When antifluorite Na₂O is calculated with DFT-PBEsol, the Poisson's ratio (Hill average) is 0.231, the longitudinal speed of sound in a polycrystal is 6.134 km/s, the transverse speed of sound in a polycrystal is 3.626 km/s and the elastic Debye temperature is 494.3 K.